[r²SCAN] orthorhombic ordered W0.5Mo0.5 [Cmmm, orthorhombic] (remark: doubtful: it includes the strain energy of another functional's geometry): formation enthalpy = 0.01 eV per atom